First-principles data

crystal & case & theory & remark & E$_B$(C 1s) (adsorbate-free surface E$_{vac}$ = 0, calibrated to one experimental line) [eV] \\
\hline
amorphous SiO$_2$ after drying, with 1.4 free OH/nm² and exposed, strained Si centers & C atom (bonded to H, 2 C and Mg; C-C 1.37 to 1.48 Å, C-Mg 2.34 Å) of intact adsorbed MgCp2, at a coverage of 0.69/nm² & HSE06 ΔSCF on r2SCAN+rVV10 geometries & its lab check passed, but had no case like this; one small patch, and a learned potential made the glass; the surface is metastable, as it has a lower form; partly dissociated, with a bond stretched by over 18%; at best metastable, as a reacted form is lower; less sure, as electrons probably drifted into a level that the hole pulls down & 290.90 \\